Compound & Case & Functional & Remark & Result \\
\hline
gaseous Mn(OAc)2 & - & PBE0-D3(BJ) & - & dipole moment 0.13 D; orbital energy of the HOMO -7.37 eV; theoretical HOMO-LUMO separation 6.32 eV; vibrational zero-point energy 268.6 kJ/mol; S° at T = 298 K 444 J/(mol K); harmonic wavenumber of the strongest infrared band 1579 1/cm \\
amorphous InGaZnO4 (cooled at 270 K/ps) & O atom (bonded to 3 In and 1 Ga; 3.91 Å from the defect) at interstitial H (charge +1; as a hydroxyl; nearest metals In at 2.6 Å, In at 2.7 Å, In at 2.8 Å, Ga at 2.8 Å and Zn at 2.9 Å) & LAK on r²SCAN geometries & such values missed their lab check; a learned potential made the glass; includes a lasting rearrangement of the glass & ¹⁷O quadrupole coupling C_Q (eQV_zz/h) -1.74 MHz \\
aqueous [AuCl4]⁻ & square planar, singlet & B3LYP-D4/C-PCM with no outer waters & - & internuclear distance of the Au–Cl bond 2.335 angstrom \\
Mg single atom + V_S(top) in free-standing 1T-HfS$_2$ monolayer & - & RPBE on r²SCAN+rVV10 geometries & the same calculation in r2SCAN+rVV10 missed its lab check; may not be converged & transition-state energy relative to the isolated atom, for passage through the sheet 1.74 eV; transition-state energy for passing through the sheet, relative to an adatom on the pristine sheet 2.69 eV \\